{"compound": "the reaction CH3NC(CH3)O* → CH3C(O)NCH2* + H* on Ru(10-15)", "method": "rev-vdW-DF2", "breaking C-H bond distance at the TS [Å]": 1.55, "magnitude of the imaginary frequency at the transition state in the rigid-slab approximation [cm⁻¹]": 986, "net Bader charge of the adsorbate at the transition state [e]": -0.56, "ZPE correction to the forward barrier [eV]": -0.18}